{"formula": "hydroxyl-covered monoclinic HfO2(-111) with OH densities of 2.3 nm⁻² (terminal) and 2.3 nm⁻² (bridging)", "case": "O atom (in CH3O3S; bonded to S, and to Hf of the surface; one of 2 alike) of reacted MeSO3H (split into CH3O3S (on Hf) and H (on O)), surface concentration Γ = 0.76 nm⁻²", "xc": "PBEsol ΔSCF on r2SCAN+rVV10 geometries", "remark": "its lab check passed, but had no case like this; other products may be lower", "O 1s XPS binding energy referred to the vacuum level of the surface before adsorption and calibrated to a single measured peak [eV]": 537.03, "ΔBE(O 1s) vs. the substrate peak [eV]": 1.68}
{"formula": "amorphous SiO2 with 4.1 OH per nm²", "case": "surface O atom (bonded to H and Si, and to Al of the adsorbate; donating an H bond to O; 1.5 Å below the adsorbate-free surface's top heavy atom) beside the adsorbed product of the step O-H* + O-AlMe(OiPr)* → (O)2Al(OiPr)* + CH4 (earlier: AlMe2(OiPr) monomer binds at O-H and loses Me as CH4), coverage 0.69 per nm²", "xc": "r2SCAN ΔSCF on r2SCAN+rVV10 geometries", "remark": "its lab check passed, but had no case like this; one small patch, and a learned potential made the glass; the surface is metastable, as it has a lower form; the product may have lower forms", "O 1s XPS binding energy referred to the vacuum level of the surface before adsorption and calibrated to a single measured peak [eV]": 539.55, "ΔBE(O 1s) vs. the substrate peak [eV]": 1.34, "O 1s core-level shift excluding final-state screening, relative to the same line of the substrate [eV]": 1.10, "final-state contribution to the O 1s core-level shift relative to the substrate peak [eV]": 0.24}
{"formula": "α-Al2O3 (0001) (hydroxylated, bridging OH: 15.3 nm⁻²)", "case": "surface O atom (bonded to H and 2 Al, and to Ga of the adsorbate; donating 2 H bonds to O; 0.2 Å above the adsorbate-free surface's top heavy atom) beside intact adsorbed GaCl3, surface concentration Γ = 0.73 nm⁻²", "xc": "PBEsol ΔSCF on r2SCAN+rVV10 geometries", "remark": "its lab check passed, but had no case like this", "O 1s XPS binding energy referred to the vacuum level of the surface before adsorption and calibrated to a single measured peak [eV]": 536.65, "ΔBE(O 1s) vs. the substrate peak [eV]": 2.31}
{"formula": "OH/H-terminated Si(100)-(2×1) (one of each per dimer, all OH on the same side of the dimer row)", "case": "surface O atom (bonded to Si, and to Hf of the adsorbate; level with the adsorbate-free surface's top heavy atom; one of 2 alike) beside the adsorbed product of the step O-H* + O-Hf(NEtMe)3* → (O)2Hf(NEtMe)2* + HNEtMe (earlier: Hf(NEtMe)4 binds at O-H and loses NEtMe as HNEtMe), surface concentration Γ = 0.85 nm⁻²", "xc": "PBEsol ΔSCF on r2SCAN+rVV10 geometries", "remark": "its lab check passed, but had no case like this; the product may have lower forms", "O 1s XPS binding energy referred to the vacuum level of the surface before adsorption and calibrated to a single measured peak [eV]": 535.17}